Computed values

Formula; Symmetry; Theory; Real part ε_1 of the complex permittivity for 633 nm light; ε_2 at 633 nm
tetragonal Zn2PdTi3; P4mm, #99; r2SCAN; 1.8; 27